DFT results

Within LAK, SnPtTe4 (Imma) (remark: doubtful: it includes the strain energy of another functional's geometry) is found to have a formation enthalpy of -0.21 eV per atom. Within r2SCAN+SOC, N₄NbTiW₂ (Amm2) is found to have a formation enthalpy of -0.99 eV per atom. Within r2SCAN+rVV10, Mg2Zn3S3Te2 (R3m) is found to have a formation enthalpy of -1.04 eV per atom. AlInS₅SeZn₃ (R3) was studied in r²SCAN, where its formation enthalpy equals -0.97 eV per atom. Within rVV10, HfPt2S5Se (P3m1) is found to have a formation enthalpy of -0.80 eV per atom. B₂Fe₂Tb (I4/mmm) was studied in r²SCAN (remark: doubtful: it relaxed to a cell whose proportions differ from the given one's by over 8%), where its formation enthalpy equals -0.31 eV per atom. Within HSE, Ir₂Nb₃Ti₃ (Pmm2) (remark: doubtful: it includes the strain energy of another functional's geometry) is found to have a formation enthalpy of -0.62 eV per atom. Within GGA-PBEsol, ordered In₀.₂₅Ga₀.₂₅Al₀.₅N (Amm2) is found to have a formation enthalpy of -0.85 eV per atom. Within HSE, Hg₂MgS₄Sn (Cm) is found to have a formation enthalpy of -0.53 eV per atom. Within HSE, ordered CaGe₂As₀.₅P₁.₅ (Pm) (remark: doubtful: it includes the strain energy of another functional's geometry) is found to have a formation enthalpy of -0.43 eV per atom. Within HSE, ordered Si₀.₅Ge₀.₁Sn₀.₄ (R3m) is found to have a formation enthalpy of 0.12 eV per atom. Within HSE, CoNiCuAl3 (Amm2) is found to have a formation enthalpy of -0.25 eV per atom. Within r²SCAN, ordered KMg₀.₅Cd₀.₅As (P4̄m2) is found to have a formation enthalpy of -0.71 eV per atom. Ga₂SrY (Amm2) was studied in MS2 (remark: doubtful: it includes the strain energy of another functional's geometry), where its formation enthalpy equals -0.47 eV per atom. Within r2SCAN+rVV10, HfTiMoCo (P4mm) is found to have a formation enthalpy of -0.19 eV per atom. Li₂PbSe₃Sn (Cm) was studied in TPSS, where its formation enthalpy equals -0.84 eV per atom. NbPd₂ (Immm) was studied in PET-MAD-S 1.6 (machine-learned potential), where its formation enthalpy equals -0.44 eV per atom. Within SG4, NSc₂Zr (Immm) is found to have a formation enthalpy of -0.96 eV per atom. AlNaSe₂ (R3m) was studied in r²SCAN, where its formation enthalpy equals -1.16 eV per atom. Within r2SCAN+D3(BJ), ordered Ge₀.₇₅Si₀.₂₅ (C2/m) (remark: doubtful: it includes the strain energy of another functional's geometry) is found to have a formation enthalpy of 0.01 eV per atom. Within MS-PBEl, AuP₃Si₂ (Imm2) (remark: doubtful: it includes the strain energy of another functional's geometry) is found to have a formation enthalpy of -0.14 eV per atom. Within HSE06+D3(BJ), As₂Te₅ (C2/m) is found to have a formation enthalpy of 0.06 eV per atom. ordered BaSe₀.₂₅S₀.₅Te₀.₂₅ (Pmmm) was studied in rev-vdW-DF2, where its formation enthalpy equals -2.10 eV per atom. Within GGA-PBEsol, BaBi2S2O4 (C2) is found to have a formation enthalpy of -1.07 eV per atom.